DFT results

1. tetragonal In$_{2}$Al$_{3}$P$_{5}$ in I$\bar{4}$m2: SCAN formation energy -0.6 eV/atom
2. Mn2FeCo in Pmm2, at 4 GPa: HSE06 hybrid DFT density of states within about 0.2 eV of the Fermi level 0.622 states/eV per atom, mean Fermi velocity 4.698 10⁵ m/s
3. monoclinic Mg$_{3}$BeO$_{4}$ in Cm: PET-OMAD-S (machine-learned potential) highest zone-centre vibration of the computed cell 700.8 cm⁻¹
4. MoNi2 in P6/mmm: DFT-LDA formation energy -0.1 eV/atom
5. monoclinic GeSi$_{3}$ in Cc, uniaxial strain ε = -3% along [100]: Tersoff (force field) energy relative to the unstrained cell 5.662 meV/atom, uniaxial stress, positive in tension -3.143 GPa
6. Cs2SrCaBr6 in Fm-3m: HSE06 hybrid DFT theoretical band gap 5.5 eV
7. Rb2AuCl in Cmcm, +2.4% uniaxial strain along [010]: HSE06 hybrid DFT lowest optical phonon at the zone centre (negative if imaginary) 24.67 cm⁻¹
8. monoclinic Cd$_{2}$Hg$_{2}$ZnS$_{5}$ in Cm: Stillinger-Weber (force field) volume 24 Å³/atom
9. tetragonal BaMgPt$_{2}$Si in I$\bar{4}$m2: TM density of states within about 0.2 eV of the Fermi level 0.569 states/eV per atom
10. hexagonal caesium magnesium bromide in P6$_{3}$/mmc: GLLB-SC theoretical band gap 7.6 eV
11. monoclinic Pd$_{5}$Sn in C2/m: r2SCAN meta-GGA density of states within about 0.2 eV of the Fermi level 0.514 states/eV per atom
12. rhombohedral Ag$_{3}$VS$_{3}$Se in R3m: r2SCAN meta-GGA volume 27 Å³/atom